DFT results

amorphous In-Zn oxide (In:Zn = 1:2), In atom (bonded to 6 O; 2.98 Å from the defect) at interstitial H (charge -1; as a hydroxyl; nearest metals In at 2.6 Å, Zn at 2.7 Å, In at 2.8 Å, Zn at 2.8 Å and Zn at 2.9 Å) by r2SCAN (remark: not checked against measurements; a learned potential made the glass; metals trap two of the electrons, and in HSE06 such forms are almost never as stable as charge +1; includes a lasting rearrangement of the glass; without the cell's charged background, about 0.2 eV higher per unit of positive charge; with the core hole its sign may differ) → initial-state In 1s binding-energy shift (relative to its element's mean in the defect-free film) 0.03 eV, initial-state In 1s binding-energy shift (relative to the same atom without the defect) -0.01 eV
amorphous InGaZnO<sub>4</sub>, In atom (bonded to 6 O; 3.64 Å from the defect) at an O vacancy holding one H (charge -1; as H on metal; the missing O was bonded to 2 In and 1 Zn; nearest metals In at 1.9 Å, Zn at 2.2 Å, In at 2.2 Å, Ga at 3.3 Å and Ga at 3.6 Å) by r2SCAN (remark: not checked against measurements; a learned potential made the glass; it may ionize in a larger cell; metals trap two of the electrons, and in HSE06 such forms are almost never as stable as charge +1; includes a lasting rearrangement of the glass; without the cell's charged background, about 0.2 eV higher per unit of positive charge; with the core hole its sign may differ) → initial-state In 1s binding-energy shift (relative to its element's mean in the defect-free film) 0.14 eV, initial-state In 1s binding-energy shift (relative to the same atom without the defect) 0.14 eV
non-crystalline In–Ga–Zn oxide with [In]:[Ga]:[Zn] = 4:1:1, In atom (bonded to 6 O; 2.67 Å from the defect) at an O vacancy (charge +2; the missing O was bonded to 3 In and 1 Zn; nearest metals Zn at 2.1 Å, In at 2.4 Å, In at 2.7 Å, In at 2.8 Å and Ga at 3.2 Å) by r2SCAN (remark: not checked against measurements; a learned potential made the glass; includes a lasting rearrangement of the glass; without the cell's charged background, about 0.2 eV higher per unit of positive charge; with the core hole its sign may differ) → initial-state In 1s binding-energy shift (relative to its element's mean in the defect-free film) 0.12 eV, initial-state In 1s binding-energy shift (relative to the same atom without the defect) 0.36 eV
non-crystalline In–Ga–Zn oxide with [In]:[Ga]:[Zn] = 1:3:2, In atom (bonded to 5 O; 3.99 Å from the defect) (the lower in shift of 2 such) at an O vacancy (charge +2; the missing O was bonded to 2 In, 1 Ga and 1 Zn; nearest metals Ga at 2.1 Å, In at 2.3 Å, Zn at 2.5 Å, In at 2.7 Å and Ga at 3.6 Å) by r2SCAN (remark: not checked against measurements; a learned potential made the glass; includes a lasting rearrangement of the glass; without the cell's charged background, about 0.2 eV higher per unit of positive charge; with the core hole its sign may differ) → initial-state In 1s binding-energy shift (relative to its element's mean in the defect-free film) 0.24 eV, initial-state In 1s binding-energy shift (relative to the same atom without the defect) 0.16 eV
amorphous In-Ga-Zn oxide (In:Ga:Zn = 3:1:2), In atom (neighbours O at 2.06, 2.12, 2.17, 2.20 and 2.25 Å; nearest metal Zn at 3.04 Å; 2.66 Å from the defect) at interstitial H (charge +1; as a hydroxyl; nearest metals Zn at 2.4 Å, In at 2.7 Å, In at 2.7 Å, In at 2.7 Å and Ga at 3.4 Å) by r2SCAN (remark: not checked against measurements; a learned potential made the glass; without the cell's charged background, about 0.2 eV higher per unit of positive charge; with the core hole its sign may differ) → initial-state In 1s binding-energy shift (relative to its element's mean in the defect-free film) 0.01 eV, initial-state In 1s binding-energy shift (relative to the same atom without the defect) 0.38 eV
amorphous In-Ga-Zn oxide (In:Ga:Zn = 5:1:6), In atom (bonded to 6 O; to 5 O without the defect; 3.45 Å from the defect) at interstitial H (charge -1; as a hydroxyl; nearest metals Zn at 2.3 Å, Zn at 2.4 Å, In at 2.7 Å, In at 2.7 Å and In at 3.1 Å) by r2SCAN (remark: not checked against measurements; a learned potential made the glass; metals trap two of the electrons, and in HSE06 such forms are almost never as stable as charge +1; includes a lasting rearrangement of the glass; without the cell's charged background, about 0.2 eV higher per unit of positive charge; with the core hole its sign may differ) → initial-state In 1s binding-energy shift (relative to its element's mean in the defect-free film) 0.30 eV, initial-state In 1s binding-energy shift (relative to the same atom without the defect) 0.04 eV
amorphous ternary oxide containing indium and zinc in a mole ratio of 1 to 1, In atom (bonded to 4 O; to 5 O without the defect; 2.31 Å from the defect) at an O vacancy (charge +2; the missing O was bonded to 4 In; nearest metals In at 2.1 Å, In at 2.3 Å, In at 2.3 Å, In at 2.6 Å and Zn at 3.0 Å) by r2SCAN (remark: not checked against measurements; a learned potential made the glass; without the cell's charged background, about 0.2 eV higher per unit of positive charge; with the core hole its sign may differ) → initial-state In 1s binding-energy shift (relative to its element's mean in the defect-free film) 0.05 eV, initial-state In 1s binding-energy shift (relative to the same atom without the defect) 0.24 eV
amorphous In-Ga-Zn oxide (In:Ga:Zn = 10:1:1), In atom (bonded to 4 O and 1 H; to 5 O without the defect; 1.95 Å from the defect) at an O vacancy holding two H (charge 0; as two H on metals; the missing O was bonded to 3 In; nearest metals In at 1.7 Å, In at 2.3 Å, In at 2.3 Å, In at 3.1 Å and In at 3.6 Å) by r2SCAN (remark: not checked against measurements; a learned potential made the glass; with the core hole its sign may differ) → initial-state In 1s binding-energy shift (relative to its element's mean in the defect-free film) 0.24 eV, initial-state In 1s binding-energy shift (relative to the same atom without the defect) 0.41 eV
amorphous In-Ga-Zn oxide (In:Ga:Zn = 2:1:1), In atom (bonded to 7 O; 2.93 Å from the defect) at interstitial H (charge +1; as a hydroxyl; nearest metals Zn at 2.3 Å, In at 2.6 Å, In at 2.7 Å, In at 2.9 Å and In at 2.9 Å) by r2SCAN (remark: not checked against measurements; a learned potential made the glass; without the cell's charged background, about 0.2 eV higher per unit of positive charge; with the core hole its sign may differ) → initial-state In 1s binding-energy shift (relative to its element's mean in the defect-free film) 0.10 eV, initial-state In 1s binding-energy shift (relative to the same atom without the defect) 0.32 eV
amorphous ternary oxide containing indium and zinc in a mole ratio of 1 to 3, In atom (bonded to 5 O; to 6 O without the defect; 2.67 Å from the defect) at interstitial H (charge -1; as H on metal; nearest metals Zn at 1.7 Å, Zn at 1.8 Å, In at 2.7 Å, Zn at 2.7 Å and Zn at 2.9 Å) by r2SCAN (remark: not checked against measurements; a learned potential made the glass; usually not the lowest form at this charge; without the cell's charged background, about 0.2 eV higher per unit of positive charge; with the core hole its sign may differ) → initial-state In 1s binding-energy shift (relative to its element's mean in the defect-free film) 0.11 eV, initial-state In 1s binding-energy shift (relative to the same atom without the defect) 0.13 eV
non-crystalline In–Ga–Zn oxide with [In]:[Ga]:[Zn] = 5:1:3, In atom (bonded to 6 O; 2.97 Å from the defect) at an O vacancy holding one H (charge -1; as H on metal; the missing O was bonded to 2 In, 1 Ga and 1 Zn; nearest metals Ga at 2.0 Å, In at 2.2 Å, In at 2.2 Å, Zn at 2.3 Å and In at 3.4 Å) by r2SCAN (remark: not checked against measurements; a learned potential made the glass; it may ionize in a larger cell; metals trap two of the electrons, and in HSE06 such forms are almost never as stable as charge +1; without the cell's charged background, about 0.2 eV higher per unit of positive charge; with the core hole its sign may differ) → initial-state In 1s binding-energy shift (relative to its element's mean in the defect-free film) 0.14 eV, initial-state In 1s binding-energy shift (relative to the same atom without the defect) 0.28 eV
amorphous ternary oxide containing indium and gallium in a mole ratio of 1 to 1, In atom (bonded to 4 O; 3.57 Å from the defect) at an O vacancy (charge 0; the missing O was bonded to 3 In; nearest metals In at 1.8 Å, In at 2.0 Å, In at 2.0 Å, Ga at 3.2 Å and In at 3.6 Å) by r2SCAN (remark: not checked against measurements; a learned potential made the glass; with the core hole its sign may differ) → initial-state In 1s binding-energy shift (relative to its element's mean in the defect-free film) -0.40 eV, initial-state In 1s binding-energy shift (relative to the same atom without the defect) 0.09 eV
non-crystalline In–Ga–Zn oxide with [In]:[Ga]:[Zn] = 4:2:3, In atom (bonded to 5 O; to 6 O without the defect; 2.72 Å from the defect) at an O vacancy (charge +2; the missing O was bonded to 2 In, 1 Ga and 1 Zn; nearest metals In at 2.0 Å, Zn at 2.3 Å, Ga at 2.3 Å, In at 2.7 Å and In at 3.4 Å) by r2SCAN (remark: not checked against measurements; a learned potential made the glass; the structure isn't a minimum in HSE06; without the cell's charged background, about 0.2 eV higher per unit of positive charge; with the core hole its sign may differ) → initial-state In 1s binding-energy shift (relative to its element's mean in the defect-free film) -0.04 eV, initial-state In 1s binding-energy shift (relative to the same atom without the defect) 0.04 eV
amorphous In<sub>2</sub>O<sub>3</sub>, In atom (bonded to 5 O; 2.85 Å from the defect) at an O vacancy (charge +2; the missing O was bonded to 4 In; nearest metals In at 2.2 Å, In at 2.5 Å, In at 2.9 Å, In at 3.0 Å and In at 3.6 Å) by r2SCAN (remark: not checked against measurements; a learned potential made the glass; without the cell's charged background, about 0.2 eV higher per unit of positive charge; with the core hole its sign may differ) → initial-state In 1s binding-energy shift (relative to its element's mean in the defect-free film) 0.28 eV, initial-state In 1s binding-energy shift (relative to the same atom without the defect) 0.12 eV
amorphous ternary oxide containing indium and gallium in a mole ratio of 1 to 5, In atom (bonded to 5 O; 3.53 Å from the defect) at an O vacancy (charge +2; the missing O was bonded to 4 Ga; nearest metals Ga at 2.2 Å, Ga at 2.2 Å, Ga at 2.5 Å, Ga at 2.7 Å and Ga at 3.5 Å) by r2SCAN (remark: not checked against measurements; a learned potential made the glass; without the cell's charged background, about 0.2 eV higher per unit of positive charge; with the core hole its sign may differ) → initial-state In 1s binding-energy shift (relative to its element's mean in the defect-free film) -0.19 eV, initial-state In 1s binding-energy shift (relative to the same atom without the defect) 0.08 eV
amorphous In-Zn oxide (In:Zn = 5:1), In atom (bonded to 5 O; to 6 O without the defect; 2.75 Å from the defect) at interstitial H (charge +1; as a hydroxyl; nearest metals Zn at 2.2 Å, In at 2.5 Å, In at 2.5 Å, Zn at 2.7 Å and In at 2.8 Å) by r2SCAN (remark: not checked against measurements; a learned potential made the glass; without the cell's charged background, about 0.2 eV higher per unit of positive charge; with the core hole its sign may differ) → initial-state In 1s binding-energy shift (relative to its element's mean in the defect-free film) -0.11 eV, initial-state In 1s binding-energy shift (relative to the same atom without the defect) -0.03 eV
non-crystalline In–Ga–Zn oxide with [In]:[Ga]:[Zn] = 3:1:1, In atom (neighbours O at 2.05, 2.12, 2.13, 2.15 and 2.35 Å; nearest metal In at 3.10 Å; 2.44 Å from the defect) at interstitial H (charge +1; as a hydroxyl; nearest metals In at 2.4 Å, In at 2.8 Å, Zn at 2.8 Å, In at 2.8 Å and In at 2.9 Å) by r2SCAN (remark: not checked against measurements; a learned potential made the glass; without the cell's charged background, about 0.2 eV higher per unit of positive charge; with the core hole its sign may differ) → initial-state In 1s binding-energy shift (relative to its element's mean in the defect-free film) 0.36 eV, initial-state In 1s binding-energy shift (relative to the same atom without the defect) 0.54 eV
non-crystalline In–Ga–Zn oxide with [In]:[Ga]:[Zn] = 1:1:4, In atom (bonded to 5 O; 2.52 Å from the defect) at interstitial H (charge -1; as a hydroxyl; nearest metals Zn at 2.5 Å, In at 2.5 Å, Zn at 2.6 Å, Zn at 2.6 Å and In at 2.7 Å) by r2SCAN (remark: not checked against measurements; a learned potential made the glass; it may ionize in a larger cell; metals trap two of the electrons, and in HSE06 such forms are almost never as stable as charge +1; includes a lasting rearrangement of the glass; without the cell's charged background, about 0.2 eV higher per unit of positive charge; with the core hole its sign may differ) → initial-state In 1s binding-energy shift (relative to its element's mean in the defect-free film) 0.00 eV, initial-state In 1s binding-energy shift (relative to the same atom without the defect) 0.24 eV
amorphous ternary oxide containing indium and gallium in a mole ratio of 1 to 2, In atom (bonded to 5 O; 2.63 Å from the defect) at interstitial H (charge -1; as a hydroxyl; nearest metals In at 2.6 Å, In at 2.7 Å, Ga at 2.9 Å, Ga at 3.0 Å and Ga at 3.2 Å) by r2SCAN (remark: not checked against measurements; a learned potential made the glass; metals trap two of the electrons, and in HSE06 such forms are almost never as stable as charge +1; includes a lasting rearrangement of the glass; without the cell's charged background, about 0.2 eV higher per unit of positive charge; with the core hole its sign may differ) → initial-state In 1s binding-energy shift (relative to its element's mean in the defect-free film) -0.22 eV, initial-state In 1s binding-energy shift (relative to the same atom without the defect) -0.33 eV
non-crystalline In–Ga–Zn oxide with [In]:[Ga]:[Zn] = 2:1:2, In atom (bonded to 5 O; to 4 O without the defect; 2.84 Å from the defect) at interstitial H (charge -1; as a hydroxyl; nearest metals Zn at 2.6 Å, In at 2.7 Å, In at 2.7 Å, In at 2.8 Å and Zn at 3.0 Å) by r2SCAN (remark: not checked against measurements; a learned potential made the glass; metals trap two of the electrons, and in HSE06 such forms are almost never as stable as charge +1; includes a lasting rearrangement of the glass; without the cell's charged background, about 0.2 eV higher per unit of positive charge; with the core hole its sign may differ) → initial-state In 1s binding-energy shift (relative to its element's mean in the defect-free film) -0.35 eV, initial-state In 1s binding-energy shift (relative to the same atom without the defect) -0.50 eV
amorphous In-Zn oxide (In:Zn = 2:1), In atom (bonded to 6 O; 2.19 Å from the defect) at an O vacancy (charge +2; the missing O was bonded to 3 In; nearest metals In at 2.2 Å, In at 2.4 Å, In at 2.6 Å, In at 3.2 Å and Zn at 3.3 Å) by r2SCAN (remark: not checked against measurements; a learned potential made the glass; without the cell's charged background, about 0.2 eV higher per unit of positive charge; with the core hole its sign may differ) → initial-state In 1s binding-energy shift (relative to its element's mean in the defect-free film) 0.09 eV, initial-state In 1s binding-energy shift (relative to the same atom without the defect) 0.26 eV